Relaxed structures from a DFT study of Na on Zn's site at the Zn core of the 30° Shockley partial in ZnSe (F-43m)

They can include metastable forms and reference structures, such as a clean host or a free molecule. Learned potentials proposed many of the starting structures, and made any amorphous part.

The defect in the dipole's cell (NaSe288Zn287, charge -1), relaxed in r2SCAN:
576
Lattice="21.4935 -19.6491 0.9503 20.2659 19.6491 -1.1305 0 0 16.0278" pbc="T T T"
Zn 27.241 10.261 -0.556
Se 11.007 9.374 -0.512
Se 24.93 9.44 -0.456
Se 27.239 12.691 -0.504
Se 15.69 6.108 -0.368
Se 22.656 6.139 -0.363
Zn 24.941 7.004 -0.449
Se 17.988 9.384 -0.374
Zn 13.331 10.176 -0.423
Zn 20.302 10.211 -0.381
Se 13.36 12.651 -0.417
Se 20.315 12.666 -0.358
Zn 15.688 13.459 -0.357
Zn 22.631 13.506 -0.397
Zn 22.717 3.688 -0.266
Zn 18.002 6.924 -0.341
Se 22.668 15.954 -0.326
Zn 18.078 16.76 -0.275
Zn 20.606 0.409 -0.062
Se 25.265 -0.405 -0.021
Zn 13.695 0.386 -0.026
Se 23.128 -3.671 0.117
Zn 18.454 -2.865 0.097
Zn 27.524 0.479 0.077
Se 16.166 -3.694 0.151
Zn 25.44 -2.857 0.163
Se 13.92 -6.971 0.324
Se 27.868 -6.943 0.273
Se 30.214 -3.635 0.283
Zn 11.548 -2.868 0.285
Zn 30.19 -6.126 0.36
Zn 9.294 -6.148 0.527
Se 9.274 -3.732 0.606
Zn 32.562 -2.91 0.587
Se 37.237 -3.724 0.661
Zn 4.727 -2.848 0.739
Se 4.807 -0.398 0.849
Se 32.809 -0.42 0.832
Se 39.704 -0.427 0.792
Zn 37.429 0.416 0.831
Zn 2.544 0.435 0.944
Zn 9.393 0.278 1.049
Se 37.582 2.866 1.032
Zn 5.122 3.682 1.191
Zn 33.063 3.793 1.16
Se 33.067 6.212 1.241
Zn 30.755 0.64 1.357
Se 9.817 2.761 1.369
Se 30.753 3.024 1.386
Zn 7.518 6.904 1.407
Zn 28.404 7.048 1.414
Se 28.407 9.473 1.439
Se 12.166 6.041 1.548
Se 26.109 6.223 1.545
Zn 26.089 13.513 1.517
Zn 12.173 3.532 1.599
Zn 26.134 3.793 1.638
Zn 14.48 6.879 1.623
Zn 21.49 6.949 1.646
Se 14.495 9.356 1.585
Se 21.466 9.4 1.619
Zn 16.814 10.18 1.627
Zn 23.772 10.24 1.565
Se 16.841 12.646 1.644
Se 23.773 12.682 1.597
Se 16.953 2.849 1.734
Se 23.885 2.865 1.732
Se 19.185 6.124 1.667
Zn 19.163 13.477 1.651
Se 19.214 15.935 1.72
Zn 21.541 16.781 1.692
Zn 19.251 3.667 1.754
Se 21.78 -0.41 1.949
Zn 17.147 0.398 1.928
Se 14.879 -0.428 1.98
Zn 24.078 0.411 1.984
Se 24.25 -16.76 2.099
Zn 19.638 -15.942 2.118
Se 19.636 -3.679 2.109
Zn 14.977 -2.87 2.143
Zn 21.939 -2.857 2.112
Se 28.769 -0.354 2.057
Se 19.702 -13.49 2.197
Se 26.659 -13.497 2.227
Zn 22.027 -12.666 2.185
Se 22.046 -10.209 2.211
Zn 17.416 -9.388 2.243
Zn 24.369 -9.395 2.233
Se 17.389 -6.946 2.229
Se 24.365 -6.935 2.205
Zn 19.695 -6.126 2.187
Se 26.654 -3.652 2.182
Zn 28.966 -2.797 2.207
Zn 15.12 -12.643 2.273
Se 29.018 -10.254 2.333
Se 15.107 -10.211 2.316
Zn 12.753 -6.135 2.328
Zn 26.684 -6.116 2.258
Se 12.706 -3.716 2.284
Zn 31.337 -9.436 2.425
Se 31.353 -6.946 2.389
Zn 10.461 -9.383 2.461
Se 10.449 -6.961 2.516
Zn 33.691 -6.182 2.53
Se 33.742 -3.704 2.592
Zn 8.137 -2.824 2.621
Se 5.83 -3.706 2.725
Zn 36.091 -2.905 2.668
Se 36.272 -0.439 2.822
Zn 40.864 0.423 2.808
Zn 34.034 0.468 2.837
Se 1.383 -0.409 2.938
Zn 6.017 0.371 2.86
Se 8.225 -0.465 2.976
Zn 36.473 3.717 3.05
Se 34.152 2.894 3.14
Se 6.262 2.844 3.193
Zn 31.916 7.037 3.261
Zn 8.664 3.505 3.385
Zn 29.477 3.871 3.357
Se 8.67 6.034 3.413
Se 29.597 6.278 3.399
Zn 10.988 6.872 3.527
Se 11.005 9.362 3.484
Zn 27.239 10.267 3.462
Se 27.238 12.695 3.508
Se 13.433 2.797 3.641
Se 27.288 2.98 3.579
Se 15.688 6.103 3.635
Zn 24.952 6.994 3.577
Se 17.988 9.382 3.633
Se 24.933 9.435 3.563
Zn 13.328 10.172 3.578
Zn 20.302 10.21 3.626
Se 13.356 12.648 3.586
Se 20.315 12.665 3.649
Zn 15.684 13.457 3.647
Zn 22.631 13.505 3.612
Zn 15.727 3.636 3.712
Zn 22.728 3.685 3.732
Se 22.662 6.139 3.65
Zn 18 6.921 3.664
Se 22.667 15.953 3.684
Zn 18.076 16.759 3.731
Se 20.435 2.857 3.769
Se 11.443 -0.51 3.861
Zn 20.608 0.406 3.938
Se 18.322 -0.416 3.95
Se 25.226 -0.41 3.966
Zn 13.652 0.323 3.987
Se 20.768 -16.771 4.115
Zn 23.104 -15.942 4.105
Se 23.123 -3.693 4.125
Zn 18.449 -2.863 4.101
Zn 25.413 -2.811 4.144
Se 23.172 -13.482 4.186
Zn 18.564 -12.664 4.209
Zn 25.506 -12.673 4.224
Se 18.57 -10.217 4.242
Se 25.532 -10.205 4.244
Zn 20.885 -9.398 4.216
Se 20.866 -6.948 4.193
Zn 16.217 -6.124 4.233
Zn 23.18 -6.138 4.203
Se 16.158 -3.685 4.155
Se 16.247 -13.491 4.265
Zn 13.947 -9.386 4.328
Zn 27.862 -9.403 4.318
Se 13.92 -6.957 4.326
Se 27.87 -6.922 4.278
Se 30.197 -3.586 4.301
Zn 11.565 -2.844 4.326
Se 11.634 -10.188 4.448
Zn 30.187 -6.092 4.369
Zn 9.29 -6.131 4.542
Se 9.274 -3.722 4.606
Zn 32.554 -2.925 4.594
Na 27.72 0.467 4.574
Se 37.235 -3.726 4.667
Zn 4.727 -2.85 4.75
Se 32.862 -0.433 4.815
Se 39.702 -0.428 4.8
Zn 37.426 0.416 4.846
Se 4.807 -0.4 4.872
Zn 2.543 0.431 4.957
Se 37.579 2.864 5.044
Zn 5.109 3.684 5.182
Zn 33.062 3.791 5.163
Se 33.064 6.209 5.249
Se 30.716 3.077 5.349
Zn 30.909 0.737 5.39
Se 9.897 2.767 5.441
Zn 7.511 6.912 5.381
Zn 28.403 7.034 5.421
Se 28.406 9.461 5.454
Zn 26.094 13.519 5.527
Zn 12.206 3.602 5.596
Zn 26.156 3.759 5.564
Se 12.184 6.084 5.551
Se 26.116 6.197 5.586
Zn 14.5 6.898 5.626
Se 14.499 9.371 5.591
Se 21.466 9.401 5.628
Zn 16.818 10.187 5.633
Zn 23.772 10.242 5.576
Se 23.778 12.685 5.607
Se 16.949 2.85 5.738
Se 23.895 2.865 5.745
Se 19.183 6.124 5.675
Zn 21.489 6.948 5.652
Se 16.841 12.651 5.651
Zn 19.162 13.479 5.658
Se 19.21 15.936 5.727
Zn 21.536 16.782 5.699
Zn 10.275 0.278 5.77
Zn 19.248 3.667 5.757
Zn 17.148 0.4 5.941
Zn 24.039 0.402 5.884
Se 14.882 -0.431 5.998
Se 21.758 -0.418 5.974
Se 24.243 -16.762 6.106
Zn 19.637 -15.942 6.128
Se 19.63 -3.683 6.113
Zn 21.933 -2.865 6.103
Se 19.703 -13.49 6.206
Se 26.654 -13.497 6.227
Zn 22.028 -12.663 6.194
Se 22.052 -10.205 6.22
Zn 17.414 -9.391 6.249
Zn 24.376 -9.386 6.244
Se 17.386 -6.949 6.233
Se 24.382 -6.92 6.214
Zn 19.692 -6.13 6.191
Se 26.715 -3.602 6.178
Zn 14.986 -2.871 6.162
Zn 15.118 -12.645 6.281
Se 29.016 -10.253 6.327
Se 15.104 -10.212 6.321
Zn 12.755 -6.152 6.344
Zn 26.703 -6.086 6.266
Se 12.718 -3.732 6.303
Zn 31.341 -9.45 6.422
Se 31.354 -6.963 6.384
Zn 29.093 -2.929 6.381
Zn 10.46 -9.392 6.47
Se 10.448 -6.97 6.522
Zn 33.688 -6.19 6.536
Se 33.741 -3.713 6.597
Zn 8.167 -2.857 6.641
Se 5.845 -3.696 6.734
Zn 36.091 -2.912 6.676
Se 29.345 -0.443 6.717
Se 36.268 -0.447 6.839
Zn 40.855 0.421 6.818
Se 1.373 -0.409 6.947
Se 8.214 -0.437 6.905
Zn 5.984 0.445 6.869
Zn 34.014 0.418 6.893
Se 34.133 2.862 7.142
Zn 36.453 3.704 7.057
Se 6.273 2.887 7.19
Zn 31.896 7.008 7.273
Zn 8.672 3.621 7.372
Zn 29.541 3.808 7.43
Se 8.663 6.102 7.407
Se 29.576 6.221 7.409
Zn 10.999 6.88 7.541
Se 11.007 9.368 7.494
Zn 27.239 10.26 7.473
Se 27.237 12.689 7.518
Se 13.443 2.827 7.647
Se 27.309 2.866 7.622
Se 15.688 6.11 7.644
Zn 24.948 6.989 7.593
Se 17.986 9.385 7.639
Se 24.932 9.428 7.575
Zn 13.329 10.174 7.588
Zn 20.3 10.211 7.633
Se 13.357 12.649 7.594
Zn 22.63 13.505 7.619
Zn 15.747 3.646 7.725
Zn 22.725 3.685 7.733
Se 22.658 6.137 7.661
Zn 18 6.925 7.671
Se 20.313 12.665 7.656
Zn 15.685 13.459 7.657
Se 22.666 15.953 7.689
Zn 18.074 16.759 7.74
Se 20.434 2.858 7.777
Se 11.452 -0.467 7.94
Se 18.323 -0.42 7.963
Se 25.248 -0.42 7.954
Zn 13.694 0.387 7.989
Zn 20.601 0.411 7.958
Se 20.764 -16.774 8.124
Zn 23.102 -15.945 8.115
Se 23.136 -3.674 8.121
Zn 18.452 -2.867 8.108
Se 23.17 -13.487 8.194
Zn 18.556 -12.668 8.216
Zn 25.508 -12.686 8.232
Se 18.566 -10.219 8.248
Zn 20.882 -9.397 8.222
Se 20.867 -6.944 8.198
Zn 16.215 -6.136 8.24
Zn 23.181 -6.13 8.204
Se 16.164 -3.697 8.166
Zn 25.455 -2.874 8.155
Zn 27.474 0.464 8.157
Se 16.238 -13.501 8.272
Se 25.527 -10.219 8.252
Zn 13.938 -9.405 8.337
Zn 27.859 -9.434 8.325
Se 13.919 -6.976 8.338
Se 27.864 -6.954 8.284
Zn 11.547 -2.868 8.301
Zn 30.203 -6.202 8.408
Se 30.256 -3.729 8.401
Se 11.623 -10.214 8.457
Zn 9.292 -6.15 8.546
Se 9.273 -3.734 8.623
Zn 32.592 -2.931 8.619
Se 37.233 -3.726 8.679
Zn 4.726 -2.849 8.754
Se 39.694 -0.428 8.813
Se 32.795 -0.452 8.86
Se 4.807 -0.4 8.863
Zn 37.413 0.408 8.867
Zn 30.581 0.471 8.925
Zn 2.543 0.432 8.959
Zn 9.392 0.277 9.064
Se 37.569 2.859 9.05
Zn 5.121 3.677 9.204
Zn 33.014 3.731 9.162
Se 30.719 2.879 9.345
Se 33.043 6.161 9.252
Se 9.815 2.759 9.383
Zn 7.516 6.894 9.421
Zn 28.411 7.013 9.435
Se 28.405 9.441 9.461
Zn 26.086 13.512 9.535
Zn 12.171 3.53 9.611
Zn 26.156 3.71 9.633
Se 12.163 6.039 9.56
Se 26.126 6.152 9.58
Zn 14.477 6.878 9.635
Se 14.492 9.355 9.598
Se 21.462 9.398 9.635
Zn 16.81 10.18 9.64
Zn 23.768 10.237 9.585
Se 23.771 12.678 9.613
Se 16.952 2.848 9.749
Se 19.181 6.123 9.683
Zn 21.485 6.947 9.661
Se 16.839 12.645 9.658
Zn 19.16 13.477 9.664
Se 19.212 15.935 9.733
Zn 21.539 16.782 9.705
Se 23.89 2.854 9.753
Zn 19.249 3.668 9.767
Zn 17.144 0.397 9.947
Se 14.878 -0.431 9.996
Se 21.791 -0.419 9.97
Zn 24.077 0.41 9.951
Se 24.249 -16.763 10.113
Zn 19.627 -15.947 10.134
Se 19.636 -3.684 10.12
Zn 21.939 -2.871 10.111
Se 19.695 -13.496 10.212
Se 26.656 -13.504 10.24
Zn 22.019 -12.672 10.2
Se 22.038 -10.216 10.226
Zn 24.361 -9.408 10.249
Se 17.384 -6.956 10.242
Se 24.352 -6.947 10.219
Zn 19.69 -6.133 10.198
Se 26.633 -3.691 10.193
Zn 14.974 -2.874 10.157
Se 28.71 -0.427 10.165
Zn 15.095 -12.669 10.286
Se 29.016 -10.268 10.344
Se 15.095 -10.232 10.329
Zn 17.405 -9.399 10.256
Zn 26.675 -6.156 10.273
Zn 12.749 -6.143 10.343
Se 12.704 -3.723 10.299
Zn 28.949 -2.893 10.289
Zn 31.344 -9.476 10.447
Se 31.37 -6.997 10.425
Zn 10.456 -9.399 10.476
Se 10.445 -6.975 10.531
Zn 33.698 -6.198 10.552
Se 33.754 -3.722 10.627
Zn 8.135 -2.826 10.636
Se 5.828 -3.708 10.74
Zn 36.094 -2.904 10.69
Se 36.223 -0.436 10.849
Zn 40.861 0.42 10.823
Zn 6.017 0.369 10.874
Zn 33.957 0.448 10.879
Se 8.224 -0.467 10.99
Se 1.381 -0.409 10.953
Zn 36.449 3.705 11.063
Se 6.261 2.842 11.207
Se 34.126 2.878 11.155
Zn 31.895 6.997 11.27
Zn 8.663 3.502 11.4
Zn 29.562 3.743 11.371
Se 8.669 6.029 11.429
Se 29.589 6.173 11.407
Zn 10.989 6.86 11.546
Se 11.009 9.347 11.51
Zn 27.238 10.253 11.476
Se 27.236 12.682 11.522
Se 15.683 6.102 11.648
Zn 24.955 6.97 11.588
Se 17.983 9.382 11.646
Se 24.934 9.413 11.574
Zn 13.329 10.165 11.596
Zn 20.296 10.211 11.639
Se 13.363 12.64 11.608
Zn 22.627 13.508 11.624
Se 13.43 2.795 11.655
Se 27.316 2.88 11.664
Zn 15.723 3.635 11.725
Se 22.659 6.132 11.664
Zn 17.993 6.922 11.677
Se 20.312 12.665 11.662
Zn 15.688 13.457 11.664
Se 22.666 15.955 11.697
Zn 18.079 16.76 11.746
Se 20.436 2.853 11.783
Zn 22.726 3.682 11.753
Se 11.441 -0.515 11.875
Se 18.33 -0.419 11.965
Se 25.238 -0.424 11.996
Zn 13.649 0.32 12.001
Zn 20.615 0.405 11.959
Se 20.765 -16.774 12.128
Zn 23.101 -15.946 12.118
Se 23.12 -3.682 12.136
Zn 18.45 -2.867 12.114
Zn 27.481 0.47 12.082
Se 23.168 -13.487 12.199
Zn 18.552 -12.669 12.222
Zn 25.503 -12.682 12.237
Zn 20.878 -9.4 12.23
Se 20.861 -6.948 12.207
Zn 16.211 -6.132 12.246
Zn 23.175 -6.138 12.215
Se 16.158 -3.691 12.168
Zn 25.432 -2.88 12.175
Se 16.234 -13.5 12.278
Se 18.562 -10.221 12.255
Se 25.527 -10.215 12.258
Zn 13.934 -9.404 12.34
Zn 27.859 -9.424 12.331
Se 13.914 -6.972 12.339
Se 27.865 -6.947 12.294
Se 30.207 -3.644 12.322
Zn 11.563 -2.849 12.339
Zn 30.19 -6.138 12.39
Se 11.621 -10.223 12.46
Zn 9.287 -6.138 12.554
Se 9.272 -3.729 12.619
Zn 32.557 -2.925 12.617
Se 37.24 -3.727 12.686
Zn 4.726 -2.849 12.763
Se 39.693 -0.427 12.813
Se 4.807 -0.4 12.886
Se 32.77 -0.432 12.872
Zn 37.412 0.412 12.855
Zn 2.544 0.431 12.969
Se 37.574 2.862 13.052
Zn 5.11 3.683 13.196
Zn 33.061 3.779 13.184
Se 33.056 6.199 13.264
Zn 30.729 0.648 13.393
Se 30.737 3.017 13.404
Zn 7.511 6.911 13.397
Zn 28.417 7.001 13.427
Se 9.896 2.766 13.457
Se 28.409 9.432 13.459
Zn 26.093 13.52 13.536
Zn 12.205 3.6 13.612
Se 12.184 6.081 13.572
Se 26.126 6.162 13.586
Zn 14.5 6.896 13.643
Se 14.501 9.368 13.609
Se 21.463 9.401 13.637
Zn 16.818 10.186 13.649
Zn 23.768 10.244 13.577
Se 23.776 12.687 13.614
Se 16.945 2.848 13.749
Zn 26.161 3.723 13.671
Se 19.178 6.123 13.686
Zn 21.482 6.948 13.664
Se 16.843 12.65 13.667
Zn 19.164 13.479 13.672
Se 19.214 15.936 13.741
Zn 21.538 16.784 13.713
Zn 10.274 0.277 13.783
Se 23.894 2.86 13.766
Zn 19.243 3.667 13.77
Se 14.881 -0.434 14.01
Se 21.789 -0.416 13.981
Zn 17.147 0.398 13.953
Zn 24.074 0.415 13.988
Se 24.244 -16.762 14.119
Zn 19.632 -15.944 14.138
Se 19.632 -3.682 14.127
Zn 21.934 -2.866 14.128
Se 28.72 -0.394 14.079
Se 19.697 -13.493 14.217
Se 26.655 -13.498 14.241
Zn 22.023 -12.669 14.207
Se 22.042 -10.213 14.233
Se 17.385 -6.95 14.247
Se 24.358 -6.94 14.228
Zn 19.69 -6.13 14.207
Se 26.645 -3.668 14.203
Zn 14.985 -2.874 14.174
Zn 15.109 -12.649 14.294
Se 29.017 -10.255 14.345
Se 15.099 -10.216 14.335
Zn 17.409 -9.392 14.263
Zn 24.365 -9.402 14.257
Zn 26.68 -6.139 14.284
Se 12.717 -3.737 14.315
Zn 28.969 -2.878 14.275
Zn 31.342 -9.454 14.444
Se 31.359 -6.967 14.408
Zn 12.752 -6.157 14.356
Zn 10.457 -9.403 14.479
Se 10.446 -6.979 14.532
Zn 33.693 -6.189 14.553
Se 33.745 -3.71 14.618
Se 5.844 -3.696 14.746
Zn 8.166 -2.857 14.654
Zn 36.092 -2.906 14.69
Se 36.249 -0.438 14.849
Zn 40.858 0.423 14.825
Se 8.214 -0.438 14.918
Zn 5.984 0.447 14.883
Zn 34.001 0.456 14.876
Se 1.376 -0.407 14.959
Zn 36.467 3.714 15.069
Se 6.274 2.888 15.205
Se 34.147 2.886 15.166
Zn 31.901 7.019 15.286
Zn 8.673 3.624 15.387
Zn 29.543 3.811 15.438
Se 8.664 6.105 15.424
Se 29.585 6.228 15.43
Zn 10.999 6.885 15.56
Se 13.444 2.826 15.661
Se 27.32 2.898 15.682
Zn 15.748 3.645 15.739
Se 20.428 2.857 15.785
Se 11.452 -0.467 15.952
Se 18.326 -0.419 15.969
Se 20.767 -16.772 16.134
Zn 23.104 -15.943 16.128
Se 23.173 -13.484 16.206
Zn 18.561 -12.663 16.229
Zn 25.51 -12.682 16.246
Zn 20.883 -9.394 16.237
Se 20.867 -6.942 16.214
Zn 23.18 -6.126 16.224
Se 16.244 -13.492 16.284
Se 18.568 -10.215 16.261
Se 25.531 -10.215 16.265
Zn 27.863 -9.424 16.342
Zn 16.217 -6.132 16.254
Zn 13.941 -9.399 16.351
Se 11.625 -10.204 16.47
